Calculated properties

When Ga incorporated on the Sn sublattice in BaB₂SnO₆ [R-3] (1 in 4) is calculated with DFT-HSE06, the theoretical maximum bandgap in the neighbourhood of the Fermi energy is 5.183 eV, the theoretical E_LUMO − E_HOMO is 0.273 eV, the net spin magnetic moment per cell is 1 μB and the maximum spin magnetic moment on a single atom is 0.101 μB.
We ran DFT (LDA) on Cd₅Zn₂Te₇ [R3m] and found that its theoretical maximum bandgap in the neighbourhood of the Fermi energy is 0.451 eV and its theoretical E_LUMO − E_HOMO is 0.451 eV.
We ran vdW-DF-cx+U on Cu incorporated on the Ge sublattice in Y₂GeO₅ [C2/c] (1 in 4) and found that its theoretical maximum bandgap in the neighbourhood of the Fermi energy is 3.191 eV and its theoretical E_LUMO − E_HOMO is 0.667 eV.
We ran PBE0@PBE on In₆WO₁₂ [R-3] and found that its theoretical maximum bandgap in the neighbourhood of the Fermi energy is 4.328 eV and its theoretical E_LUMO − E_HOMO is 4.328 eV.
When Cd₂ZnSSe₂ [Pm] is calculated with rVV10, the theoretical maximum bandgap in the neighbourhood of the Fermi energy is 0.433 eV and the theoretical E_LUMO − E_HOMO is 0.433 eV.
We ran DFT-HSE06 on S incorporated on the O sublattice (site 2 of 6) in Ca₄LaB₃O₁₀ [Cm] (10% S) and found that its theoretical maximum bandgap in the neighbourhood of the Fermi energy is 4.762 eV and its theoretical E_LUMO − E_HOMO is 4.762 eV.
When Se substituting for Cl in Y2H2ClI3 [P3m1] (1 in 4) is calculated with HSE06+D3(BJ) (remark: doubtful: the cell isn't fully relaxed), the theoretical maximum bandgap in the neighbourhood of the Fermi energy is 2.990 eV, the theoretical E_LUMO − E_HOMO is 0.434 eV, the net spin magnetic moment per cell is 1 μB and the maximum spin magnetic moment on a single atom is 0.548 μB.
When Li₁₀N₃Br [P-6m2] is calculated with sX-LDA, the theoretical maximum bandgap in the neighbourhood of the Fermi energy is 2.120 eV and the theoretical E_LUMO − E_HOMO is 2.120 eV.
When In substituting for Bi in Bi2O2Te [I4/mmm] (1 in 10) is calculated with DFT-HSE06, the theoretical maximum bandgap in the neighbourhood of the Fermi energy is 0.461 eV and the theoretical E_LUMO − E_HOMO is 0.461 eV.
We ran DFT-PBEsol on a neutral In vacancy in ordered In₀.₈Ga₀.₂P [I-4] (30-atom cell) and found that its theoretical maximum bandgap in the neighbourhood of the Fermi energy is 0.735 eV and its theoretical E_LUMO − E_HOMO is 0.000 eV. As measured, undoped In0.8Ga0.2P (alloy, F-43m) has a band gap of 1.54 eV (single crystal, 300 K, direct, absorption).
We ran DFT-HSE06 on La₂OSeF₂ [R-3m] and found that its theoretical maximum bandgap in the neighbourhood of the Fermi energy is 3.790 eV and its theoretical E_LUMO − E_HOMO is 3.790 eV.
When Zn incorporated on the Cu sublattice in Cu₂MnZrS₄ [Fmm2] (1 in 8) is calculated with DFT-HSE06, the theoretical maximum bandgap in the neighbourhood of the Fermi energy is 2.143 eV and the theoretical E_LUMO − E_HOMO is 0.000 eV.
When neutral antisite Li on the Cd sublattice in hexagonal LiCdBO₃ (36-atom cell) is calculated with r2SCAN+rVV10, the theoretical maximum bandgap in the neighbourhood of the Fermi energy is 2.772 eV and the theoretical E_LUMO − E_HOMO is 0.000 eV.
When a neutral In vacancy (site 1 of 2) in Sc₃In₃Ga₂N₈ [C2/m] (48-atom cell) is calculated with N12, the theoretical maximum bandgap in the neighbourhood of the Fermi energy is 1.008 eV and the theoretical E_LUMO − E_HOMO is 0.000 eV.
When Mo incorporated on the Cu sublattice in cuprite (Cu₂O) (1 in 32) is calculated with r2SCANh (remark: doubtful: the run may have ended in a false, metastable or unconverged electronic or spin state), the theoretical maximum bandgap in the neighbourhood of the Fermi energy is 0.722 eV, the theoretical E_LUMO − E_HOMO is 0.722 eV, the net spin magnetic moment per cell is 1 μB and the maximum spin magnetic moment on a single atom is 0.215 μB. Experimentally, undoped Cu2O (Pn-3m) has a band gap of 2.1 eV (298 K).
We ran GW (G₀W₀@r2SCAN) on a neutral Cu vacancy in H6Cu3NiO6Cl2 [R-3m] (36-atom cell) (remark: doubtful) and found that its theoretical maximum bandgap in the neighbourhood of the Fermi energy is 2.102 eV and its theoretical E_LUMO − E_HOMO is 2.102 eV.